Calculated properties

Rh2CoAl3 [Cmmm]
functional: SevenNet-0 (machine-learned potential)
formation enthalpy: -0.94 eV/atom

Y4IrTe3 [Cmmm]
functional: SevenNet-l3i5 (machine-learned potential)
formation enthalpy: -1.22 eV/atom

LiLaTe2 [R-3m]
functional: MACE-MPA-0+D3(BJ) (machine-learned potential)
formation enthalpy: -1.37 eV/atom

La2BiSbO4Te2 [Amm2]
functional: r²SCAN
formation enthalpy: -2.13 eV/atom